crystal, symmetry, theory, remark, E_f [eV/atom]
Sn2SbSe4, "Fdd2, No. 43", HSE06, doubtful: it includes the strain energy of another functional's geometry, -0.3
Ba2Rh, P42/mnm, r2SCAN, -, -0.2
Be3ZnSeTe3, Pmm2, PBEsol, -, -0.4
ordered Sn0.5Ge0.5, "Cm, No. 8", mBEEF, doubtful: it includes the strain energy of another functional's geometry, 0.1
CdZnTe2, Pmc21, HSE06, -, -0.6
Ca3YZr2N6, "C2/m, No. 12", PBEsol, -, -1.5
TaRhCu4, F-43m, MACE-MPA-0 (machine-learned potential), -, -0.1
ZrScAl6, "Fm-3m, No. 225", LDA, doubtful: it includes the strain energy of another functional's geometry, -0.5
YScN2, R-3m, HSE06, doubtful: it includes the strain energy of another functional's geometry, -1.9
TiMo2NbTe3Se5, "Pm, No. 6", PET-OMat-S (machine-learned potential), doubtful: it includes the strain energy of another functional's geometry, -0.6
Ca2Ni, Pnma, BEEF-vdW, doubtful: it includes the strain energy of another functional's geometry, -0.1
Ti2Co2Al, "P4/mbm, No. 127", LDA, doubtful: it includes the strain energy of another functional's geometry, -0.5
Nb4Rh4AsP3, Pm, optB86b-vdW, doubtful: it includes the strain energy of another functional's geometry, -0.8
Zr2TiMoZn2, "Cmmm, No. 65", r2SCAN, -, -0.2
Sr3Al2As4, "C2/c, No. 15", HSE06, -, -1.1
Ba8Pt3Pd2, "C2/m, No. 12", BEEF-vdW, doubtful: it includes the strain energy of another functional's geometry, -0.7
ZrNiCuAl, "P-6m2, No. 187", LDA, doubtful: it includes the strain energy of another functional's geometry, -0.5
Zn3Cd2S3Se2, "Immm, No. 71", r2SCAN, -, -0.6
Nb2MoSi2, P4/mbm, r²SCAN-L, doubtful: it includes the strain energy of another functional's geometry, -0.5
Zr4OsRu3Fe4Sn4, "P-43m, No. 215", r²SCAN+rVV10, -, -0.3
Ge2SnSiC6, "Cm, No. 8", PBEsol, -, 0.8
BaSr2Mg3O6, "C2, No. 5", PBEsol, -, -2.6
CaIrGa3, I4mm, r²SCAN+SOC, doubtful: it includes the strain energy of another functional's geometry, -0.5
BaMgGe, "P2_13, No. 198", LDA, doubtful: it includes the strain energy of another functional's geometry, -0.5
Mn12Si3Ge, Pm-3m, MACE-MPA-0 (machine-learned potential), -, -0.3
CsCoF3, "P6_3/mmc, No. 194", r²SCAN+rVV10, "doubtful: the run may have ended in a false, metastable or unconverged electronic or spin state", -2.6
Sn6Te2Se3, C2, PET-OMAD-S (machine-learned potential), -, -0.3
Nb3Te2Se4, P1, LDA, -, -0.7
Ca3Ni7SiGe, "R3m, No. 160", LAK, doubtful: it includes the strain energy of another functional's geometry, -0.2
ZnCd2Hg2Se2Te3, "Cm, No. 8", AM05, doubtful: it includes the strain energy of another functional's geometry, -0.3
SrMg4AgZn2, "R-3m, No. 166", r2SCAN, -, -0.1
Co2Pt2Ni4Si3Ge, "I4mm, No. 107", PET-OMat-S (machine-learned potential), -, -0.4